Computed values

MACE-MPA-0 (machine-learned potential) gives an intermetallic Fe₂Ir(100) slab in C2/m (8.3 Å thin film) a specific surface energy of 2.7 J/m^2. PBEsol gives intermetallic Ca₂PtPd in Fm-3m a DOS near EF (about ±0.4 eV) of 0.274 states/eV per atom. r²SCAN+D3(BJ) gives a neutral In monovacancy in Y₄InSe₃ (yttrium indium selenide) in I4/mmm (32 atoms per supercell, pure elements as reference) an E_f of 2.1 eV. r2SCAN predicts that Ta substituting for Cu in chalcopyrite CuAlSe2 in I-42d (1 in 8) has a net μ_spin per cell of 3.926 Bohr magnetons and a max. atomic spin moment ms of 1.798 Bohr magnetons. r2SCAN gives a neutral Al vacancy (next to 2 Cu and 6 Ru) in NbRu4CuAl4 in Amm2 (40-atom cell) a DOS near EF (about ±0.4 eV) of 0.305 states/eV per atom. HSE06 gives a neutral Al monovacancy in intermetallic Zr₃Ir₂RhAl₃ in P31m (27 atoms per supercell, pure elements as reference) (remark: doubtful: it includes the strain energy of another functional's geometry) an E_f of 3.0 eV. PET-OMat-S (machine-learned potential) gives intermetallic Ti₃FeCoZn in I4/mmm a formation enthalpy of -0.3 eV per atom. SevenNet-0 (machine-learned potential) predicts that intermetallic Ta₂Nb₃Ru in Cmmm has a frequency of the lowest Γ-point optical mode (negative values denote imaginary frequencies) of 43.40 cm^-1. HSE06 predicts that Cd₂Hg₂SeTe₃ in Pm has a formation enthalpy of -0.4 eV per atom. PET-OMat-S+D3(BJ) (machine-learned potential) gives neutral Zr on the Br site in Zr₂Br₃Cl₃ in P-62m (24 atoms per supercell, pure elements as reference) an E_f of 5.0 eV. HSE06 predicts that an intermetallic IrPdZnSn(100) slab in I-4m2 (12.4 Å thin film) has a work function Φ of 4.5 eV. PBEsol gives B incorporated on the Zn sublattice in Ba₂CuZnO₄ (barium copper zinc oxide) in P4/mmm (1 out of 4) a DOS near EF (about ±0.4 eV) of 0.130 states/eV per atom. PBEsol predicts that intermetallic V₄Rh in C2/m has a DOS near EF (about ±0.2 eV) of 0.838 states/eV per atom, a Hill-averaged shear modulus GH of 87.16 GPa, an aggregate Young's modulus Y (VRH) of 231.7 GPa, a Poisson's ratio (Voigt–Reuss–Hill average) of 0.329, a longitudinal sound velocity vl (polycrystalline) of 6.599 km/s and a polycrystalline transverse sound velocity of 3.331 km/s. PBEsol predicts that Pd8Si2P in C2/m has an elastic-constant Debye temperature TD of 282.2 K. LDA predicts that Rb₂LiSb (rubidium lithium antimonide) in Cmcm (remark: doubtful: it includes the strain energy of another functional's geometry) has a formation enthalpy of -0.5 eV per atom. r²SCAN+D3(BJ) predicts that TaSe2 in Cm has a DOS near EF (about ±0.4 eV) of 0.535 states/eV per atom.